crystal, space group, functional, softest optical mode frequency at q = 0 (negative if unstable) [1/cm]
Ga4AlSb2As3, Imm2, DFT-PBEsol, 45.55